First-principles data

Compound  Space group  Functional  Remark  Formation enthalpy [eV atom⁻¹]
Zn2LaBaSr8  I4/mmm  WC  -  0.0
NaSbSe2  R3m  PET-OMAD-S (machine-learned potential)  -  -0.6
AgAl2AsSe2  I-4m2  MS0  -  -0.6
NbAg3Se3Te  R3m  PET-OMAD-S (machine-learned potential)  -  -0.3
Al2RhRu2Ti  Cmmm  DFT-PBEsol  -  -0.8
Ti2Mo  I4/mmm  vdW-DF-cx  doubtful: it includes the strain energy of another functional's geometry  -0.1
LiK2F3  C2/c  hybrid DFT (HSE06)  -  -2.8
HfZrPt2Ga4  Amm2  DFT (r2SCAN)  -  -0.8
SnAl3Ca2Ge4  Cm  hybrid DFT (HSE06)  -  -0.3
Li3H3I2ClBr3  Cm  PET-OMat-S+D3(BJ) (machine-learned potential)  -  -1.0
Hf2Ti2N3  I4/mmm  optB86b-vdW  doubtful: it includes the strain energy of another functional's geometry  -1.7
Ga3AgAs2Se2  P-4m2  DFT (LDA)  -  -0.3
La2NiGa  R3m  MACE-MPA-0 (machine-learned potential)  doubtful: it relaxed to a cell whose proportions differ from the given one's by over 8%  -0.4
Na3ScCl6  R-3  r2SCAN+D3(BJ)-ATM  -  -2.3
Zn3CdSTe3  Amm2  hybrid DFT (HSE06)  -  -0.6
TaLaSi  P4/nmm  DFT (r2SCAN)  -  -0.6